Simulation summary

According to DFT-HSE06, CdGaON in Pca21 has an optical permittivity ε_opt of 4.93, a refraction index of 2.22, a refractive index anisotropy (Δn) of 0.012, a below-gap reflectance of 0.143 and an optical polarizability of 7.26 Å³ per formula unit.